1. Ca2Ir4ZnSi3 [P-4m2]: PET-OMAD-S (machine-learned potential) lowest optical phonon at the zone centre (negative if imaginary) 56.79 cm⁻¹
2. In3Al2As3Sb2 [Imm2]: PBEsol median energy of the optical transitions 3.383 eV
3. NaSrPbNbO6 [F-43m]: HSE06 calculated smallest direct gap 3.509 eV
4. Cr2NbWN4 [P3m1], (0001) biaxial strain, ε = +0.8%: r2SCAN strain normal to the (0001) plane -0.656 %
5. MnIrCoAl [P4/nmm], uniaxial [001] strain of +1.6%: rVV10 energy relative to the unstrained cell 1.428 meV/atom, uniaxial stress, positive in tension 2.271 GPa
6. TiMo5Ir2 [P-4m2], +4.5% uniaxial strain along [100]: HSE06 density of states within about 0.2 eV of the Fermi level 0.572 states/eV per atom
7. Ba4CuAgAu2O8 [I4/mmm]: vdW-DF (remark: doubtful: the average over energy may be far from the value at the Fermi level itself, and can even change the other way) density of states within about 0.4 eV of the Fermi level 0.715 states/eV per atom
8. Hg2Be3Se5 [R3m]: r2SCAN density 6.293 g/cm³, mean distance to the nearest neighbour 2.331 Å, lattice constant a 3.887 Å, lattice constant c 49.79 Å, mean distance from the Be site to its 4 nearest neighbours 2.313 Å
9. TaV2Ni6Hg3 [Cmmm]: PBEsol volume 13.8 Å³/atom
10. VCu3 [P63/mmc], on the lattice of VPd3: PBEsol+DMFT largest lasting moment of a d shell in the paramagnet 3.108 μB, largest instantaneous moment of a d shell 3.346 μB
11. GeH3BCl5NSi [P21/m]: HSE06+D3 calculated band gap 6.41 eV
12. Ag2HfTeO6 [R3]: PBEsol onset of strong absorption (10 per μm) 2.205 eV, reflectance at 589 nm 19.61 %, refractive index at 589 nm 2.514, extinction coefficient at 589 nm 0.401, refractive index at 193 nm 2.142, extinction coefficient at 193 nm 0.736
13. C7H4Cl2O [P21]: HISS calculated smallest direct gap 4.234 eV
14. IrMn7 [Fm-3m], uniaxial [001] strain of -0.5%: r2SCAN density of states within about 0.2 eV of the Fermi level 0.728 states/eV per atom, spin polarisation near the Fermi level -44.03 %, largest spin moment on one atom 3.801 μB
15. fergusonite lutetium niobate: HISS calculated band gap 6.08 eV
16. Zr2Ti2Fe2As3 [Amm2]: HSE06 density of states within about 0.4 eV of the Fermi level 0.602 states/eV per atom
17. Sc2TiNbGe2 [P-4m2], (001) biaxial strain, ε = -3%: OFR2 density of states within about 0.2 eV of the Fermi level 0.899 states/eV per atom
18. rock-salt zinc oxide, uniaxial [111] strain of -0.5%: HSEsol (remark: doubtful) hole mass (harmonic mean over directions) 0.730 m_e; vs lab value: unstrained ZnO (wurtzite, P63mc): hole mass 0.59 m_e (single value)
19. Cs3Ag2I [P4/mmm], uniaxial [100] strain of +3%: MACE-MPA-0 (machine-learned potential) volume 48.5 Å³/atom
20. Br3F [Cmc21], at a pressure of 2 GPa: GLLB-SC mean electron effective mass 0.68 m_e
21. SrMg4Ge3 [P4/mmm]: MS-PBEl formation energy -0.38 eV/atom
22. SnSTe [I212121]: PBEsol formation energy -0.17 eV/atom
23. Y5Ti3N8 [R-3m]: TM (remark: doubtful: it includes the strain energy of another functional's geometry) formation energy -1.72 eV/atom
24. BaZn2 [Imma]: r2SCAN volume 25.7 Å³/atom